Simulation summary

| Compound | Case | Functional | Remark | ¹⁷O isotropic hyperfine coupling constant [MHz] | Smallest-magnitude ¹⁷O A-tensor principal component [MHz] | ¹⁷O hyperfine principal value (intermediate in magnitude) [MHz] | Principal ¹⁷O hyperfine coupling constant of largest magnitude [MHz] |
|---|---|---|---|---|---|---|---|
| amorphous In-Ga-Zn-O (In:Ga:Zn = 1:2:1) | O atom (neighbours Ga at 1.86 Å (which has 5 O), Zn at 1.96 Å (4 O), In at 2.29 Å (5 O); H at 2.18 Å; 2.18 Å from the defect) at interstitial H (charge 0; as H on metal; nearest metals Zn at 1.9 Å, Ga at 2.7 Å, Ga at 3.0 Å, Ga at 3.2 Å and Zn at 3.4 Å) | HSE06 on r2SCAN geometries | a learned potential made the glass; the structure isn't a minimum in HSE06; this form is never the stable one in HSE06 | -64.0 | -38.0 | -38.0 | -115 |
| amorphous InGaZnO4 (a-InGaZnO4) | O atom (neighbours Ga at 1.87 Å (which has 3 O), In at 2.12 Å (6 O), In at 2.21 Å (6 O); 3.26 Å from the defect) at an O vacancy holding one H (charge 0; as H on metal; the missing O was bonded to 2 Ga and 1 Zn; nearest metals Zn at 1.8 Å, Ga at 1.9 Å, Ga at 1.9 Å, Zn at 3.2 Å and In at 3.3 Å) | HSE06 on r2SCAN geometries | not checked against measurements; a learned potential made the glass; it may ionize in a larger cell; this form is never the stable one in HSE06 | -58.9 | -52.3 | -52.5 | -72.1 |
| amorphous Ga-Zn oxide (Ga:Zn = 1:5) | O atom (neighbours Ga at 1.85 Å (which has 3 O), Zn at 1.97 Å (4 O), Zn at 2.03 Å (4 O), Zn at 2.20 Å (5 O); 2.97 Å from the defect) at an O vacancy (charge +1; the missing O was bonded to 1 Ga and 3 Zn; nearest metals Ga at 1.5 Å, Zn at 1.9 Å, Zn at 2.2 Å, Zn at 2.3 Å and Zn at 3.4 Å) | LAK on r2SCAN geometries | not checked against measurements; a learned potential made the glass; this form is never the stable one in HSE06 | -27.5 | -13.4 | -13.8 | -55.4 |
| amorphous InGaO_x (In/Ga = 1/1) | O atom (neighbours Ga at 2.00 Å (which has 4 O), Ga at 2.12 Å (5 O), In at 2.21 Å (5 O), In at 2.32 Å (6 O); 2.07 Å from the defect) at an O vacancy (charge +1; the missing O was bonded to 3 In and 1 Ga; nearest metals Ga at 2.1 Å, In at 2.1 Å, In at 2.3 Å, In at 2.5 Å and Ga at 3.3 Å) | HSE06 on r2SCAN geometries | not checked against measurements; a learned potential made the glass; this form is never the stable one in HSE06 | -70.8 | -61.8 | -62.5 | -88.1 |